Computed values

When a neutral F vacancy (site 3 of 3) in CuZnF5 (space group C2/c) (28-atom cell, from the pure elements) is calculated with SevenNet-l3i5+D3(BJ) (machine-learned potential) (remark: not the ground state), the E_f is 1.33 eV. We ran PET-OMat-S (machine-learned potential) on the Ru-Rh-Pt compound Ru₅Rh₃Pt₂ (space group P3m1) and found that its incompressibility is 263 GPa. We ran HSE06 on a P-on-C substitution (site 1 of 2) in Ti₂CN (space group P1̄) (1 in 6) and found that its average DOS within approximately ±0.4 eV of the Fermi level is 0.269 states/eV per atom. We ran PBEsol on the (100) surface of Pt3Cu4 (space group C2/m) (15.6 Å film) and found that its WF is 4.97 eV.